DFT results

cubic gallium arsenide, defect pair of a copper-for-gallium substitution and a nitrogen-for-arsenic substitution (Cu_Ga–N_As), q = -2, C3v by RPBE at r2SCAN's lattice -> mean distance from N to 3 Ga neighbours (for the defect's N, 64-site cell, one k-point) 2.003 Å